ferroelectric Pca2_1 Hf0.5Zr0.5O2(001) film sandwiched between W(110) electrodes under short-circuit conditions, 8 cation planes thick, ordered alloy, bcc W strained to fit the film, abrupt single-domain model, polarization counted from cubic fluorite, with Ti in place of all the outermost cations at its top interface by PBEsol on r²SCAN+rVV10 geometries (remark: not checked against measurements) → difference in electron barrier height averaged over both contacts (upward minus downward polarisation) -0.05 eV, energy of the up-polarized state relative to the down-polarized state -0.54 J/m²
zero-bias junction of FE Hf0.5Zr0.5O2(001) (Pca2_1) with Ti-terminated TiN(111) on both sides, 8 cation planes thick, ordered alloy, rock-salt TiN strained to fit the film, abrupt single-domain model, polarization counted from cubic fluorite, with 1 O added for each outermost cation at its top interface by r²SCAN+rVV10 (remark: not checked against measurements; a band edge is near the Fermi level in r2SCAN+rVV10, so carriers may spill into the film) → difference in electron barrier height averaged over both contacts (upward minus downward polarisation) -0.39 eV
a shorted capacitor of polar (Pca21) Hf0.5Zr0.5O2 (001) between Mo(110) electrodes, 8 cation planes thick, ordered alloy, bcc Mo strained to fit the film, abrupt single-domain model, polarization counted from cubic fluorite, with 1/2 H added for each outermost cation at its top interface by RPBE on r²SCAN+rVV10 geometries (remark: not checked against measurements) → difference in electron barrier height averaged over both contacts (upward minus downward polarisation) 0.26 eV, energy of the up-polarized state relative to the down-polarized state -0.20 J/m²
tetragonal P4mm PbTiO3(001) ferroelectric capacitor with Pt(001) electrodes under short-circuit boundary conditions, 17 cation planes thick, ending in TiO2, fcc Pt strained to fit the film, abrupt single-domain model, with Zr in place of all the outermost cations at its top interface by r²SCAN+rVV10 (remark: not checked against measurements; a band edge is near the Fermi level in r2SCAN+rVV10, so carriers may spill into the film) → difference in electron barrier height averaged over both contacts (upward minus downward polarisation) 0.92 eV
ferroelectric Pca2_1 Hf0.5Zr0.5O2(111) film sandwiched between Ru(0001) electrodes under short-circuit conditions, 6 cation planes thick, ordered alloy, hcp Ru strained to fit the film, abrupt single-domain model, polarization counted from cubic fluorite, with 1/4 O removed for each outermost cation at its top interface by r²SCAN+rVV10 (remark: not checked against measurements) → difference in electron barrier height averaged over both contacts (upward minus downward polarisation) -0.02 eV, energy of the up-polarized state relative to the down-polarized state 0.10 J/m², first-order offset voltage applied to the top electrode to make Pup and P_down equally stable -0.15 V
wurtzite Al0.67Sc0.33N(0001) film sandwiched between Ti-terminated TiN(111) electrodes under short-circuit conditions, 8 cation planes thick, ordered alloy with zigzag chains of the rarer cation, rock-salt TiN strained to fit the film, abrupt single-domain model, with 1 N added for each outermost cation at its top interface by LDA on r²SCAN+rVV10 geometries (remark: not checked against measurements; the electrode is strained by up to 5.6%; an electrode reconstructed) → difference in electron barrier height averaged over both contacts (upward minus downward polarisation) -0.45 eV, energy of the up-polarized state relative to the down-polarized state -3.62 J/m²